surface-chlorinated (1̄11)-oriented monoclinic HfO₂ carrying 2.3 terminally bound and 6.9 bridge-bonded Cl per nm², Mo(CO)6 adsorbed, surface cell area 1.31 nm² | transition-state theory on ωB97M-V//r2SCAN+rVV10 (remark: not checked against measurements; includes the strain of a crowded layer) | common logarithm of k_des in s⁻¹ for the molecularly adsorbed species leaving intact at 150 °C 11.6 | common logarithm of k_des in s⁻¹ for the molecularly adsorbed species leaving intact at 250 °C 12.6
bare Ru(0001), reaction HfCp2Me2 → C12H15Hf* + H* (by C-H scission; HfCp2Me2 = bis(cyclopentadienyl)dimethylhafnium) at a full inhibitor layer of 3-hexyne (bound by hexyne → C6H9* + ½ H2; 3.2 per nm²), less one molecule per cell,, 1.57 nm² cell, gas at 10 Pa | transition-state theory on rev-vdW-DF2//r2SCAN+rVV10 (remark: not checked against measurements; with estimated vibrations) | Arrhenius activation energy of the reaction from the adsorbed state at 250 °C 1.59 eV | log10 k_fwd (k_fwd in s⁻¹, adsorbed reactant) at 250 °C -4.7 | log10(k_rev/s⁻¹) at 250 °C 7.6 | log10 of the reaction probability per impingement at T = 250 °C -18.7
bare tungsten(110), reaction [C6H5O]* + HfCl4 → Cl* + [C6H5O]HfCl3* at a full inhibitor layer of phenol (bound by phenol → C6H5O* + ½ H2; 2.7 per nm²), 10 Pa gas pressure, 1.48 nm² cell | transition-state theory on optB88-vdW//r2SCAN+rVV10 (remark: not checked against measurements; from a constrained structure, not a true saddle; the product can fall back, so it assumes a further step that takes 1 s; the top may be a constrained point on the way into the layer; with estimated vibrations) | log₁₀ of the net reaction rate per surface site (s⁻¹) at 150 °C, side reactions ignored 2.2 | log₁₀ of the net reaction rate per surface site (s⁻¹) at 250 °C, side reactions ignored -0.9 | log₁₀ of the net reaction rate per surface site (s⁻¹) at 350 °C, side reactions ignored -3.0
F-terminated TiN(111) (a full F monolayer on the sites of the next N layer), reaction F* + MoOCl4 → Cl* + MoOFCl3, surface cell area 0.93 nm² | rev-vdW-DF2//r2SCAN+rVV10 (remark: not checked against measurements; a structure isn't fully relaxed; the product isn't quite the equation's) | reaction energy including product desorption, relative to the separated reactants, with the surface annealed -0.20 eV
methylated amorphous SiO2 (a model of SiOCH), with 2.8 Si-CH3 and 1.4 OH per nm², carrying the product of O-H* + Mo(C6H6)2 → O-Mo(C6H6)(C6H6·H)*, reaction Mo(C6H6)(C6H6·H)* + H2 → Mo(C6H6·H)(H2)* + C6H6 (with the co-reactant's H-H bond parted), surface cell area 1.45 nm² | HSE06-D3(BJ)//r2SCAN+rVV10 (remark: not checked against measurements; one patch of a glass that a learned potential made; the slab may have a lower form) | overall energy change of reaction from isolated reactants to isolated products 0.63 eV
bare copper(111), reaction AlH3(NMe3) → AlH3* + NMe3* (AlH3(NMe3) = trihydrido(trimethylamine)aluminium) at a full inhibitor layer of aniline (bound by aniline → C6H6N* + ½ H2; 5.4 per nm²), surface cell area 1.48 nm² | rev-vdW-DF2//r2SCAN+rVV10 (remark: not checked against measurements; a surface atom is drawn up, over an unknown barrier; an inhibitor lifts off the surface, over an unknown barrier; from a constrained structure, not a true saddle; includes a rearrangement of the surface; other bonds change too) | E_TS − E(separated reactants) 1.94 eV | energy barrier with respect to the adsorbed state 2.25 eV | ΔE‡ shift of the TS level by the inhibitor (inhibited − uninhibited, best site on each) 2.71 eV